Computed values

Within r²SCAN+rVV10, Mg3ZnBr8 (R-3m) is found to have a distance to the next valence band of 0.00 eV. Ba₂P₂TeO₉ (P1̄) was studied in DFT-r2SCAN, where its distance to the next valence band equals 0.08 eV. CsRe₃Se₄Br₂ (P2₁/c) was studied in r²SCAN+rVV10, where its distance to the next valence band equals 0.00 eV. C₁₃H₁₂BrN₃O₄ (Cc) was studied in r²SCAN+rVV10, where its distance to the next valence band equals 0.00 eV.